Task: estimate the transition-state theory on r2SCAN+rVV10 result for the reaction SiH2(NEt2)2 → SiH(NEt2)2* + H* (SiH2(NEt2)2 = bis(diethylamino)silane) at a full inhibitor layer of butanethiol (bound by BuSH → C4H9S* + ½ H2; 5.7 per nm²), less one molecule per cell, on bare Ru(0001) (1.57 nm² cell, gas at 10 Pa) (remark: not checked against measurements; an unconfirmed saddle; assumes that the H is carried off; with estimated vibrations).
Answer: log10 of the net rate per site in s⁻¹, ignoring competing reactions (150 °C) -6.3, log10 of the net rate per site in s⁻¹, ignoring competing reactions (250 °C) -5.8 and log10 of the net rate per site in s⁻¹, ignoring competing reactions (350 °C) -5.4

Q: What does transition-state theory on optB88-vdW//r2SCAN+rVV10 give for the reaction [C3H7O]* + MoO2Cl2 → Cl* + [C3H7O]MoO2Cl at a full inhibitor layer of isopropanol (bound by iPrOH → C3H7O* + ½ H2; 5.0 per nm²) on bare TiN(100) (1.78 nm² cell, gas at 10 Pa) (remark: not checked against measurements; from a constrained structure, not a true saddle; the products lie above the transition state; the top may be a constrained point on the way into the layer; with estimated vibrations)?
A: The log10 of the reaction probability per collision (400 °C) is -9.3.

Q: What does transition-state theory on HSE06-D3(BJ)//r2SCAN+rVV10 give for the reaction O-H* + Ru(EtCp)2 → O-Ru(EtCp)* + EtCpH (Ru(EtCp)2 = bis(ethylcyclopentadienyl)ruthenium) at a full inhibitor layer of (dimethylamino)trimethylsilane (bound by SiMe3(NMe2) + H* → SiC3H9* + C2H7N; 3.1 per nm²) on hydroxylated monoclinic HfO2(-111), with 2.3 terminal OH and 2.3 bridging OH per nm² (1.31 nm² cell, gas at 10 Pa) (remark: not checked against measurements; crowded by its periodic images; from a constrained structure, not a true saddle; the final products' energy is unknown; with estimated vibrations)?
A: The log10 of the net rate per site in s⁻¹, ignoring competing reactions (150 °C) is -69.4, the log10 of the net rate per site in s⁻¹, ignoring competing reactions (250 °C) is -56.3 and the log10 of the net rate per site in s⁻¹, ignoring competing reactions (350 °C) is -47.5.

Task: estimate the transition-state theory on r2SCAN+rVV10 result for the reaction Si(OH)(OtBu)3 → C12H27O4Si* + H* (by O-H scission; Si(OH)(OtBu)3 = tris(tert-butoxy)(hydroxy)silane) at a full inhibitor layer of (dimethylamino)trimethylsilane (bound by SiMe3(NMe2) + H* → SiC3H9* + C2H7N; 2.8 per nm²), less one molecule per cell, on non-crystalline SiO2 with 4.1 surface OH groups per square nanometer (A = 1.45 nm², P = 10 Pa) (remark: not checked against measurements; one patch of a glass that a learned potential made; the slab has a lower form; with estimated vibrations).
Answer: log10 of the net rate per site in s⁻¹, ignoring competing reactions (150 °C) -12.6, log10 of the net rate per site in s⁻¹, ignoring competing reactions (250 °C) -10.9 and log10 of the net rate per site in s⁻¹, ignoring competing reactions (350 °C) -9.9

Q: What does RPBE//r2SCAN+rVV10 give for the reaction C2H5S2* → C2H4S + SH* at a full inhibitor layer of 1,2-ethanedithiol (bound by ethanedithiol → C2H5S2* + ½ H2; 6.1 per nm²) on Cu (111), bare (1.48 nm² periodic slab model) (remark: r2SCAN+rVV10 missed its lab check on layers' densities and losses; its electronic state is in doubt)?
A: The activation barrier is 2.04 eV.

Q: What does transition-state theory on rev-vdW-DF2//r2SCAN+rVV10 give for RuO4 adsorbed on W(110) with a (2×1) array of threefold-coordinated O adatoms at a coverage of 0.5 ML (A = 1.13 nm², P = 10 Pa) (remark: not checked against measurements; a bond of the adsorbed molecule is much longer than in the gas; includes a rearrangement of the surface)?
A: The log10 of the equilibrium fractional coverage by the intact molecule, ignoring reactions (250 °C) is 0.0.